First-principles data

Calculations on vanadium nickel boride (VNiB₃) in Cmcm, No. 63 with DFT (r2SCAN) yield a resistivity times mean free path along worst axis of 28.7 ×10⁻¹⁶ Ω m². With DFT (r2SCAN), we obtain for intermetallic ZrRu₃Ga₂ in P4/mmm, No. 123 a resistivity times mean free path along worst axis of 10.2 ×10⁻¹⁶ Ω m². With DFT (r2SCAN), we obtain for Sr5Al6 in P-6m2 a resistivity times mean free path along worst axis of 33.6 ×10⁻¹⁶ Ω m². Calculations on hafnium niobium gallium carbide (HfNb₃Ga₂C₂) in P3m1, No. 156 with DFT (r2SCAN) yield a resistivity times mean free path along worst axis of 28.1 ×10⁻¹⁶ Ω m². Calculations on intermetallic MgPd₄GaAl₂ in R3̄m, No. 166 with DFT (r2SCAN) yield a resistivity times mean free path along worst axis of 13.0 ×10⁻¹⁶ Ω m². Calculations on intermetallic IrGa in C2/m, No. 12 with DFT (r2SCAN) yield a resistivity times mean free path along worst axis of 13.8 ×10⁻¹⁶ Ω m². Calculations on niobium copper germanide (NbCuGe) in P4/nmm, No. 129 with DFT (r2SCAN) yield a resistivity times mean free path along worst axis of 38.0 ×10⁻¹⁶ Ω m². Calculations on intermetallic ZrTaNb₁₄ in Cmmm, No. 65 with DFT (r2SCAN) yield a resistivity times mean free path along worst axis of 8.18 ×10⁻¹⁶ Ω m². Calculations on intermetallic Mg₃Ag₂Zn in P4/mmm, No. 123 with DFT (r2SCAN) yield a resistivity times mean free path along worst axis of 11.8 ×10⁻¹⁶ Ω m². With DFT (r2SCAN), we obtain for La3MgZn in Cmcm a resistivity times mean free path along worst axis of 162 ×10⁻¹⁶ Ω m². With DFT (r2SCAN), we obtain for intermetallic Mg₂NiZn₃ in R3̄m, No. 166 a resistivity times mean free path along worst axis of 14.9 ×10⁻¹⁶ Ω m². Calculations on barium platinum copper antimonide (Ba₂Pt₄CuSb₃) in P4̄m2, No. 115 with DFT (r2SCAN) yield a resistivity times mean free path along worst axis of 34.2 ×10⁻¹⁶ Ω m². Calculations on intermetallic LaInBi₂ in P4/mmm, No. 123 with r2SCAN+rVV10 yield a resistivity times mean free path along worst axis of 16.9 ×10⁻¹⁶ Ω m². With DFT (r2SCAN), we obtain for intermetallic Sr₂InGa in P4/mmm, No. 123 a resistivity times mean free path along worst axis of 93.2 ×10⁻¹⁶ Ω m². With DFT (r2SCAN), we obtain for lanthanum rhodium gallium boride (La₂Rh₅GaB₂) in P4/mbm, No. 127 a resistivity times mean free path along worst axis of 23.1 ×10⁻¹⁶ Ω m². With DFT (r2SCAN), we obtain for intermetallic Sc₂CuAu in P4/mmm, No. 123 a resistivity times mean free path along worst axis of 10.8 ×10⁻¹⁶ Ω m². With DFT (r2SCAN), we obtain for intermetallic SrPd₂Sn₂ in I4/mmm, No. 139 a resistivity times mean free path along worst axis of 13.4 ×10⁻¹⁶ Ω m². Calculations on Ca2ScPt4Ge3 in P-4m2 with DFT (r2SCAN) yield a resistivity times mean free path along worst axis of 24.5 ×10⁻¹⁶ Ω m². Calculations on La4Rh3 in R-3m with DFT (r2SCAN) yield a resistivity times mean free path along worst axis of 37.7 ×10⁻¹⁶ Ω m². Calculations on intermetallic Zr₃Ni₁₂Ga in P4/mmm, No. 123 with DFT (r2SCAN) yield a resistivity times mean free path along worst axis of 62.8 ×10⁻¹⁶ Ω m² and a spin polarisation of current of 12 %. Calculations on NaPbCu2Cl6 in P1 with r2SCAN+U+rVV10 yield a resistivity times mean free path along worst axis of 336 ×10⁻¹⁶ Ω m² and a spin polarisation of current of -100 %. With DFT (r2SCAN), we obtain for intermetallic Hf₂NiSn in P2₁/m, No. 11 a resistivity times mean free path along worst axis of 27.8 ×10⁻¹⁶ Ω m². With r2SCAN+rVV10, we obtain for La5PSe4 in I4/mmm a resistivity times mean free path along worst axis of 21.7 ×10⁻¹⁶ Ω m². With DFT (r2SCAN), we obtain for lanthanum platinum indium germanide (La₇Pt₅In₆Ge₃) in P6̄, No. 174 a resistivity times mean free path along worst axis of 145 ×10⁻¹⁶ Ω m².